crystal  space group  case  functional  remark  result
tetragonal ZrWCoSi2  I-4m2  neutral Co vacancy, 25 atoms per supercell  PBEsol  -  density of states within about 0.4 eV of the Fermi energy 0.880 states/eV per atom; spin polarization near EF -5.95 %; total spin moment ms of the cell 1.998 μB; maximum atom-resolved spin moment 0.373 μB
tetragonal RuAl2 (001)  I4/mmm  8.4 Å thick film  r2SCAN  -  workfunction 2.9 eV
monoclinic CaY2Se4  P2/m  neutral Ca interstitial, 28 atoms per supercell  rev-vdW-DF2  -  calculated maximum gap around the Fermi energy 1.260 eV; calculated E_gap (HOMO-LUMO) 0.000 eV
cubic ScPdCu4  F-43m  -  optPBE-vdW  -  atomic volume 14 Å³ per atom
cubic K2HfPoO6  Fm-3m  neutral antisite Hf on the K sublattice, 30-atom supercell, elemental reference states  PET-MAD-S 1.6 (machine-learned potential)  -  energy of formation -1.7 eV
tetragonal MgNbPd6  P4/mmm  Sc dopant on a Nb site, 1 in every 4 substituted  HSE06  -  substitution energy E_sub -1.4 eV
MgZn3STe3  Pm  P substituting for Te (next to 2 Mg and 2 Zn), 1 in 12  HSE06  doubtful: the k-mesh, or the interpolation on it, may be too coarse  calculated maximum gap around the Fermi energy 1.438 eV
Cu3Au-type VPt3  -  Mg dopant on a Pt site, 4.17% Mg substitution  TM  -  density of states within about 0.4 eV of the Fermi energy 0.886 states/eV per atom; spin polarization near EF 71.67 %; maximum atom-resolved spin moment 1.530 μB
triclinic V2OF4  P-1  -  LDA  -  maximum atom-resolved spin moment 1.894 μB
tetragonal MnRu2Al5  I4/mmm  -  PBEsol+DMFT  -  maximum dynamically screened moment of a d shell in the paramagnetic state 1.700 μB; maximum instantaneous local moment of a d shell 2.384 μB; quasiparticle mass renormalization 2.748
rhombohedral AuSn2Bi (11-20)  R-3m  8.5 Å thick film  PBEsol  -  E_surf 0.6 J/m^2
trigonal BaCaCu2Si2  P-3m1  neutral Ca vacancy, 24 atoms per supercell  LDA  doubtful: the average over energy may be far from the value at the Fermi level itself, and can even change the other way  density of states within about 0.4 eV of the Fermi energy 0.658 states/eV per atom